PdNi3Co4 (P-6m2) / PET-OMat-S (machine-learned potential) / ΘD (elastic) 436.6 K